With PBEsol, we obtain for a (110) slab of FeCoPd (I4mm, tetragonal) (9.7-Å-thick slab) a density of electronic states g(E) within roughly 0.2 eV on either side of the Fermi level of 1.063 states/eV per atom, a spin polarisation of the electronic states near the Fermi level of -70.23 % and a maximum local spin moment of 2.942 μB.